First-principles data

According to derived from Eliashberg theory (on r²SCAN's linear response, with PBEsol's spin-orbit correction), HfRhCu2 (I4/mmm) has a μ₀H_c(0 K) of 0 mT.